Calculated properties

1. Fe₂NCl in #156: PET-OMat-S (machine-learned potential) V/N 13.3 A^3/atom
2. Cd₄SeSTe₂ in #6, -1.2% biaxial strain in the (001) plane: LAK computed E_g^dir 0.733 eV